{"compound": "Sc4Ru3Ag intermetallic", "space_group": "P4/mmm, #123", "method": "r²SCAN", "volume [Å³ per atom]": 17.0}